Calculated properties

Formula; System; Method; Remark; ΔE of the deepest bound state found vs. the separated reactants [eV]; ΔE (most strongly bound state found → separated products) [eV]
ZrF4 (β polymorph), (100) surface; ligand transfer F* + Al(CH3)3 → CH3* + AlF(CH3)2, which hands CH3 to a top Zr atom (originally bonded to 6 F), 1.54 nm² supercell; RPBE//r2SCAN+rVV10; not checked against measurements; -0.29; 0.74